Computed values

Calculations on Ta diffusion along the (21-31) twin boundary in hcp Ru with r²SCAN (remark: this method missed its lab check) yield a Ta_Ru–V_Ru pair migration barrier along [1̄21̄3̄] of 2.24 eV and a migration barrier of the pair of substitutional Ta and a vacancy on Ru sites (in the plane, perpendicular to [-12-1-3]) of 2.24 eV.